DFT results

Within r2SCAN on r2SCAN+rVV10 geometries, one Ne atom in a-LaAlO3 (at one cell's lowest site, centred 2.56 Å from the nearest atom of the undisturbed glass, closest contact Ne to O 2.64 Å) (remark: not checked against measurements; a learned potential made the glass) is found to have a gas insertion energy E_ins (w.r.t. the free gas, negative for binding) of 0.40 eV.
P trapped at a vacancy of Pt in PtAl2 (Fm-3m) (P next to 8 Al, including the vacancy's formation, P taken from PH3 with release of H2, removed Pt referred to the pure element) was studied in r2SCAN (remark: not checked against measurements), where its solution energy E_sol excluding zero-point energy equals 1.24 eV and its ZPE-corrected solution energy equals 1.04 eV.
an extra Au atom in amorphous InGaZnO4 (charge +1, Fermi level at mid-gap, mean over cells' lowest sites) was studied in DD-PBE0 on r2SCAN geometries (remark: not checked against measurements; a learned potential made the glass), where its insertion energy relative to an isolated Au atom equals -2.50 eV.
Within r2SCAN, Na on Hf's site in HfB2 (P6/mmm) (rich limits set by the pure elements or spontaneous vacancies, ignoring other compounds) (remark: not checked against measurements; may not be converged with the cell's size) is found to have a dissolution energy of Na from bulk Na (Hf-rich) of 3.86 eV and a dissolution energy of Na from bulk Na (B-rich) of 0.65 eV.
Sb at the Si position in trimolybdenum silicide (Pm-3n) (rich limits set by the pure elements or spontaneous vacancies, ignoring other compounds) was studied in PBEsol on r2SCAN geometries (remark: not checked against measurements), where its dissolution energy of Sb from bulk Sb (Mo-rich) equals 0.49 eV and its dissolution energy of Sb from bulk Sb (Si-rich) equals 1.97 eV.
One Kr atom in a-ZrSiO4 (at one cell's lowest site, centred 2.76 Å from the nearest atom of the undisturbed glass, closest contact Kr to O 3.09 Å) was studied in r2SCAN on r2SCAN+rVV10 geometries (remark: not checked against measurements; a learned potential made the glass; bonds of the glass change), where its gas insertion energy E_ins (w.r.t. the free gas, negative for binding) equals 0.33 eV.
Within PBEsol on r2SCAN geometries, Pd on Si's site in RuSi (Pm-3m) (rich limits set by the pure elements or spontaneous vacancies, ignoring other compounds) (remark: not checked against measurements; may not be converged with the cell's size) is found to have a dissolution energy of Pd from bulk Pd (Ru-rich) of 0.98 eV and a dissolution energy of Pd from bulk Pd (Si-rich) of 1.90 eV.
Within r2SCAN+rVV10 on r2SCAN geometries, interstitial Ni in amorphous La2Hf2O7 (charge 0, mean over cells' lowest sites) (remark: not checked against measurements; a learned potential made the glass) is found to have an E_sol vs. bulk Ni of 1.53 eV and an insertion energy relative to an isolated Ni atom of -3.32 eV.
Ga at the N position in Ta4N5 (I4/m) (the lowest of the inequivalent sites) was studied in optB86b-vdW on r2SCAN geometries (remark: not checked against measurements), where its solution energy of Ga relative to bulk Ga and N2 equals 4.79 eV.
Ti on Ni's site in NiSi2 (Fm-3m) (rich limits set by the pure elements or spontaneous vacancies, ignoring other compounds) was studied in PBEsol on r2SCAN geometries (remark: not checked against measurements), where its dissolution energy of Ti from bulk Ti (Ni-rich) equals 2.02 eV and its dissolution energy of Ti from bulk Ti (Si-rich) equals 0.67 eV.
interstitial Pt in amorphous Si2N2O (charge +2, Fermi level at mid-gap, mean over cells' lowest sites) was studied in DD-PBE0 on r2SCAN geometries (remark: not checked against measurements; a learned potential made the glass; the guest binds to a flaw of the glass in some cells), where its insertion energy relative to an isolated Pt atom equals -0.37 eV.
Within RPBE on r2SCAN geometries, Bi at the Si position in dinickel silicide (Pnma) (rich limits set by the pure elements or spontaneous vacancies, ignoring other compounds) (remark: not checked against measurements) is found to have a dissolution energy of Bi from bulk Bi (Ni-rich) of 2.00 eV and a dissolution energy of Bi from bulk Bi (Si-rich) of 3.54 eV.
Li at the Nb position in niobium subnitride (P-31m) was studied in PBEsol on r2SCAN geometries (remark: not checked against measurements), where its heat of solution of lithium (references: bulk Li and bulk Nb) equals 1.32 eV.
Y at the Si position in iridium monosilicide (Pnma) (rich limits set by the pure elements or spontaneous vacancies, ignoring other compounds) was studied in optB86b-vdW on r2SCAN geometries (remark: not checked against measurements), where its dissolution energy of Y from bulk Y (Ir-rich) equals 0.16 eV and its dissolution energy of Y from bulk Y (Si-rich) equals 1.45 eV.
Within r2SCAN+rVV10 on r2SCAN geometries, interstitial Mo in amorphous MgAl2O4 (charge +4, Fermi level at mid-gap, mean over cells' lowest sites) (remark: not checked against measurements; a learned potential made the glass) is found to have an E_sol vs. bulk Mo of 3.42 eV and an insertion energy relative to an isolated Mo atom of -2.56 eV.
The Cu interstitial in tantalum mononitride (P-62m) was studied in r2SCAN (remark: not checked against measurements; may not be converged with the cell's size; it pushes an atom of N off its site), where its E_sol(Cu) vs. bulk Cu equals 7.06 eV.